First-principles data

compound  symmetry  case  functional  remark  result
zinc-blende gallium phosphide  F-43m  Au_Ga, M_tot = 2 μ_B at q = 0, M_tot = 1 μ_B at q = -1  HISS  the spin is unsure; from an extrapolated curve; such barriers missed their lab check, and real ones can be far lower  classical barrier for hole capture at charge state -1 (configuration-coordinate diagram) 0.42 eV
zinc-blende SiGe  F-43m  interstitial Zn, an ordered alloy, net spin 1 μB at charge +1 and 0 μB at charge 0  DD-r²SCAN  such barriers missed their lab check, and real ones can be far lower  classical barrier for hole capture at charge state 0 (configuration-coordinate diagram) 1.78 eV
HfZrO4  Pc  W on Hf's site, net spin 2 μB at charge -2 and 1 μB at charge -3  DD-r²SCAN  one charge is never the lowest (negative U); from an extrapolated curve; such barriers missed their lab check, and real ones can be far lower  classical activation energy for electron capture at charge -2, from the CC diagram 0.10 eV; activation barrier for capture of an electron at charge -2, Marcus model 0.05 eV
wurtzite GaN  P63mc  Ca on Ga's site next to interstitial H, net spin 1 μB at charge +1 and 0 μB at charge 0  HISS  such barriers missed their lab check, and real ones can be far lower  classical barrier for hole capture at charge state 0 (configuration-coordinate diagram) 0.04 eV; Marcus-theory energy barrier to hole capture, initial charge 0 0.04 eV
wurtzite AlN  P63mc  Y on Al's site next to a vacancy of Al, net spin 2 μB at charge -1 and 1 μB at charge -2, in a metastable form at charge -2  r2SCAN meta-GGA  from an extrapolated curve; such barriers missed their lab check, and real ones can be far lower  classical barrier for hole capture at charge state -2 (configuration-coordinate diagram) 1.61 eV
baddeleyite-type hafnia  -  H_i, spin-polarized, total moment 0 μB at charge state +1 and 1 μB at charge state 0, not the lowest-energy structure but a metastable one at charge state 0  DD-r²SCAN  one charge is never the lowest (negative U); from an extrapolated curve; such barriers missed their lab check, and real ones can be far lower  classical activation energy for electron capture at charge +1, from the CC diagram 0.03 eV; activation barrier for capture of an electron at charge +1, Marcus model 0.04 eV
diamond cubic Si  Fd-3m  Au on Si's site next to In on Si's site, net spin 1 μB at charge -1 and 0 μB at charge -2  HSE06 hybrid DFT  from an extrapolated curve; such barriers missed their lab check, and real ones can be far lower  classical barrier for hole capture at charge state -2 (configuration-coordinate diagram) 1.97 eV
InGaZnO4 (IGZO)  P2/m  Rh_Ga, ordered cations, spin moment of 2 μB in the 0 charge state and 1 μB in the -1 charge state  HSE06 hybrid DFT  from an extrapolated curve; such barriers missed their lab check, and real ones can be far lower  classical barrier for hole capture at charge state -1 (configuration-coordinate diagram) 1.07 eV
β-gallium(III) oxide  C2/m  Pt_Ga, Ga site with 6 O ligands, mean bond length 2.00 Å, net spin moment 0 μB when the charge is +1 and 1 μB when it is 0  r2SCAN meta-GGA  the host also self-traps holes; such barriers missed their lab check, and real ones can be far lower  classical barrier for hole capture at charge state 0 (configuration-coordinate diagram) 0.34 eV
4H-silicon carbide  -  Ag_i, spin-polarized, total moment 1 μB at charge state 0 and 0 μB at charge state -1, not the lowest-energy structure but a metastable one at charge state 0  DD-r²SCAN  one charge is never the lowest (negative U); from an extrapolated curve; such barriers missed their lab check, and real ones can be far lower  classical barrier for hole capture at charge state -1 (configuration-coordinate diagram) 2.09 eV
β-silicon nitride  P63/m  N_i, spin-polarized, total moment 1 μB at charge state -2 and 0 μB at charge state -3, not the lowest-energy structure but a metastable one at charge state -2  HISS  one charge is never the lowest (negative U); an unsure charge correction; from an extrapolated curve; such barriers missed their lab check, and real ones can be far lower  classical barrier for hole capture at charge state -3 (configuration-coordinate diagram) 0.70 eV
alpha-quartz SiO2  P3221  Zn on Si's site, net spin 1 μB at charge -1 and 0 μB at charge -2  HSE06 hybrid DFT  from an extrapolated curve; such barriers missed their lab check, and real ones can be far lower  classical barrier for hole capture at charge state -2 (configuration-coordinate diagram) 1.94 eV
m-zirconium dioxide  -  Re_Zr, M_tot = 1 μ_B at q = -4, M_tot = 0 μ_B at q = -5  HSE06 hybrid DFT  one charge is never the lowest (negative U); such barriers missed their lab check, and real ones can be far lower  classical activation energy for electron capture at charge -4, from the CC diagram 0.02 eV; activation barrier for capture of an electron at charge -4, Marcus model 0.02 eV